formula & symmetry & system & theory & remark & result \\
\hline
Mn3Co3Pt2 & P4mm & - & DFT (LDA) & not the ground state & density of states within about 0.2 eV of the Fermi energy 1.183 states/eV per atom; spin polarization around the Fermi energy -28.46 %; largest local magnetic moment (spin contribution) 3.402 Bohr magnetons \\
half-Heusler NiZnSb & - & - & PW91 & - & density of states within about 0.2 eV of the Fermi energy 0.416 states/eV per atom; ⟨vF⟩ 7.662 10⁵ m/s \\
NbWS2Se2 & - & 2D form, biaxial strain ε∥ = -0.8% & GFN1-xTB (tight binding) & - & density of states within about 0.2 eV of the Fermi energy 0.726 states/eV per atom; strain energy 0.915 meV atom⁻¹; mean normal membrane stress (tension positive) -0.768 N/m \\
RuCuAg & I4mm & +1% biaxial strain in the (110) plane & DFT (r2SCAN) & - & density of states within about 0.2 eV of the Fermi energy 0.843 states/eV per atom; ⟨vF⟩ 4.100 10⁵ m/s \\
La2TiScO6 & P4/mmm & - & vdW-DF-C09 & - & density of states within about 0.2 eV of the Fermi energy 0.384 states/eV per atom \\
GeBiSbS4 & R3m & - & TPSS & - & density of states within about 0.2 eV of the Fermi energy 0.408 states/eV per atom \\
CoNi2Cu2 & R3m & - & DFT (PBEsol) & - & density of states within about 0.2 eV of the Fermi energy 0.958 states/eV per atom; spin polarization around the Fermi energy -52.03 %; largest local magnetic moment (spin contribution) 1.634 Bohr magnetons \\
hcp K & P63/mmc & - & DFT (r2SCAN) & - & density of states within about 0.2 eV of the Fermi energy 0.719 states/eV per atom \\
PdAgCu2 & P4/mmm & - & DFT (LDA) & - & density of states within about 0.2 eV of the Fermi energy 0.288 states/eV per atom; ⟨vF⟩ 8.277 10⁵ m/s \\
TiGe & P63/mmc & - & DFT (PBEsol) & - & density of states within about 0.2 eV of the Fermi energy 0.273 states/eV per atom; ⟨vF⟩ 3.147 10⁵ m/s \\
Fe2IrAl & P4/mmm & with the lattice vectors of Fe2CoAl & DFT (PBEsol) & - & density of states within about 0.2 eV of the Fermi energy 0.927 states/eV per atom; ⟨vF⟩ 2.711 10⁵ m/s \\
TaW2 & Fmmm & +1.5% biaxial strain in the (001) plane & DFT (PBE) & - & density of states within about 0.2 eV of the Fermi energy 0.477 states/eV per atom; ⟨vF⟩ 7.190 10⁵ m/s; strain energy 9.016 meV atom⁻¹; average in-plane stress (σxx + σyy)/2 (tensile > 0) 5.535 GPa \\